crystal	case	theory	remark	isotropic ⁴⁷Ti hyperfine coupling a [MHz]	axial ⁴⁷Ti hyperfine coupling b (A∥ = a + 2b) [MHz]
anatase (TiO₂)	defect pair of Al replacing Ti and Y replacing Ti, charge -1, spin 1/2, about Cs symmetry, nucleus: Ti with 6 O at 1.83 to 2.16 Å, 2.16 Å from the atom with the most spin	r2SCAN on HSE06 geometries	this charge is never the stable one; in a test radical the isotropic part was over 25% off the all-electron value	3.82	-0.17